Simulation summary

Within r2SCAN+rVV10, a neutral O vacancy (6-fold site) in Ba3Y2MoO9 in P-3m1 (30-atom cell) is found to have a total magnetic moment per cell of 2 μB and a largest on-site spin moment of 0.410 μB. Se at the Pb position (Se$_{Pb}$) in galena (PbS) (1-in-16 replacement) was studied in PBEsol (remark: doubtful: the moment doesn't fit the electron count, so bands are partly filled on this k-mesh), where its total magnetic moment per cell equals 0.667 μB and its largest on-site spin moment equals 0.161 μB. Si substituting for P in GaBP2 in P-4m2 (1 in 16) was studied in SCAN+rVV10 (remark: doubtful: the moment doesn't fit the electron count, so bands are partly filled on this k-mesh), where its total magnetic moment per cell equals 0.556 μB and its largest on-site spin moment equals 0.062 μB. Within HSE06, a neutral Cs vacancy in Cs2CaSe2 in C2/c (30-atom cell) (remark: doubtful) is found to have a total magnetic moment per cell of 0.500 μB and a largest on-site spin moment of 0.177 μB. Within r2SCAN, a neutral Sb-site vacancy (V$_{Sb}$) in RbMgSb in P4/nmm (cell size N$_{atoms}$ = 48) is found to have a total magnetic moment per cell of 1 μB and a largest on-site spin moment of 0.056 μB. Within SOGGA11, Ca at the In position (Ca$_{In}$) in InS in Pnnm (1-in-16 replacement) is found to have a total magnetic moment per cell of 0.999 μB and a largest on-site spin moment of 0.219 μB. Within SCAN, Sr at the Na position (Sr$_{Na}$) in NaBC in P6$_{3}$/mmc (7.14% Sr-doped) (remark: doubtful) is found to have a total magnetic moment per cell of 0.049 μB and a largest on-site spin moment of 0.006 μB. N at the O position (N$_{O}$) (site 1 of 9) in GaAlO$_{3}$ in Cm (1-in-27 replacement) was studied in r2SCAN, where its total magnetic moment per cell equals 1 μB and its largest on-site spin moment equals 0.645 μB. Re at the Si position (Re$_{Si}$) (site 3 of 3) in HP2-SiS$_{2}$ in P2$_{1}$/c (1-in-12 replacement) was studied in r2SCAN+D3(BJ), where its total magnetic moment per cell equals 1 μB and its largest on-site spin moment equals 0.529 μB. Within BEEF-vdW, Cl at the Se position (Cl$_{Se}$) (site 2 of 3) in InGa$_{3}$TeSe$_{3}$ in P3m1 (1-in-12 replacement) (remark: doubtful: the moment doesn't fit the electron count, so bands are partly filled on this k-mesh) is found to have a total magnetic moment per cell of 0.556 μB and a largest on-site spin moment of 0.052 μB. A neutral P-on-In antisite (next to 4 As) in In8PAs6Sb in Fmm2 (32-atom cell) was studied in r2SCAN+D3(BJ)-ATM, where its total magnetic moment per cell equals 0.000 μB and its largest on-site spin moment equals 0.000 μB. Within r2SCAN+D3(BJ)-ATM, Ca at the K position (Ca$_{K}$) in K$_{2}$B$_{2}$ZrO$_{6}$ in R$\bar{3}$m (1-in-8 replacement) is found to have a total magnetic moment per cell of 1 μB and a largest on-site spin moment of 0.381 μB. Vanadium at the Sr position in tetragonal SrTiO$_{3}$ (1-in-8 replacement) was studied in r2SCAN+rVV10, where its total magnetic moment per cell equals 3 μB. Within r2SCAN+rVV10, Mo at the vanadium position (Mo$_{V}$) in Sc$_{3}$VO$_{7}$ in C222$_{1}$ (1-in-4 replacement) is found to have a total magnetic moment per cell of 1 μB and a largest on-site spin moment of 0.443 μB. Li at the Te position (Li$_{Te}$) in β-TeO$_{3}$ (1-in-8 replacement) was studied in PBEsol+SOC, where its total magnetic moment per cell equals 4.999 μB, its largest on-site spin moment equals 0.559 μB and its largest single-atom μ$_{orb}$ (magnitude) equals 0.005 μB. Within r2SCAN, a neutral H interstitial in zinc-blende GaSb in F-43m (32-atom cell) (remark: doubtful) is found to have a total magnetic moment per cell of 0.004 μB and a largest on-site spin moment of 0.001 μB. Within PBEsol, Cl substituting for O (next to 1 Pd) in Sr2PdO4 in Pbam (1 in 16) is found to have a total magnetic moment per cell of 1 μB and a largest on-site spin moment of 0.313 μB. Within r2SCAN0, Cd at the In position (Cd$_{In}$) (site 1 of 2) in In$_{2}$Ga$_{2}$SeTe$_{3}$ in P3m1 (1-in-8 replacement) (remark: doubtful) is found to have a total magnetic moment per cell of 0.500 μB and a largest on-site spin moment of 0.127 μB. Within BEEF-vdW, Ti at the Cr position (Ti$_{Cr}$) in CrPd$_{9}$Ag$_{2}$ in P4/mmm (1-in-4 replacement) (remark: not the ground state; doubtful) is found to have a total magnetic moment per cell of 8.739 μB. Within PBEsol, C substituting for N (site 1 of 4) in ScIn7N8 in C2/m (1 in 16) (remark: doubtful) is found to have a total magnetic moment per cell of 0.225 μB and a largest on-site spin moment of 0.065 μB. Within WC, a neutral Ga-site vacancy (V$_{Ga}$) (site 1 of 2) in Ga$_{2}$AlBP$_{4}$ in P3m1 (cell size N$_{atoms}$ = 32) (remark: doubtful) is found to have a total magnetic moment per cell of 1.038 μB. Within r2SCAN+rVV10, a neutral O vacancy (4-fold site) in Li2BaMnV2O8 in P-3 (42-atom cell) is found to have a total magnetic moment per cell of 15 μB and a largest on-site spin moment of 4.265 μB. P at the C position (P$_{C}$) in BaNCOI in Pnma (1-in-8 replacement) was studied in r2SCAN, where its total magnetic moment per cell equals 1 μB and its largest on-site spin moment equals 0.212 μB. Within r2SCAN, Sn at the P position (Sn$_{P}$) in CsNaCuP in P2$_{1}$/m (1-in-8 replacement) is found to have a total magnetic moment per cell of 1 μB and a largest on-site spin moment of 0.134 μB. Within WC, a neutral Tl-on-Mo antisite (5-fold site) in TlMo2O2Cl7 in P-1 (24-atom cell) is found to have a total magnetic moment per cell of 1 μB and a largest on-site spin moment of 0.584 μB. A neutral As-site vacancy (V$_{As}$) in Cd$_{3}$AsI$_{3}$ in Pm (cell size N$_{atoms}$ = 28) was studied in r2SCAN+rVV10, where its total magnetic moment per cell equals 0.983 μB and its largest on-site spin moment equals 0.089 μB. Within HSE06, vanadium at the Sr position in Sr$_{2}$CuO$_{3}$ in Immm (1-in-10 replacement) is found to have a total magnetic moment per cell of 0.000 μB and a largest on-site spin moment of 0.624 μB. Neutral interstitial H (H$_{i}$) in Mn$_{2}$RuC$_{6}$N$_{6}$ in P$\bar{3}$1m (cell size N$_{atoms}$ = 30) was studied in r2SCAN, where its total magnetic moment per cell equals 1 μB and its largest on-site spin moment equals 4.401 μB. Within LDA, Te at the I position (Te$_{I}$) in a sheet of RhClI$_{2}$ (1-in-16 replacement) is found to have a total magnetic moment per cell of 1 μB and a largest on-site spin moment of 0.574 μB. A neutral W-on-Te antisite defect (W$_{Te}$) (site 1 of 3) in W$_{2}$SeTe$_{3}$ in P$\bar{3}$m1 (cell size N$_{atoms}$ = 48) was studied in r2SCAN (remark: doubtful), where its total magnetic moment per cell equals 0.222 μB and its largest on-site spin moment equals 0.057 μB. Within r2SCAN+rVV10, Sn at the Cr position (Sn$_{Cr}$) in elpasolite K$_{2}$NaCrF$_{6}$ (1-in-4 replacement) is found to have a total magnetic moment per cell of 10 μB and a largest on-site spin moment of 2.541 μB. A neutral Co vacancy in Sc6RuCo in I4/mmm (32-atom cell) was studied in vdW-DF2 (remark: doubtful), where its total magnetic moment per cell equals 0.551 μB.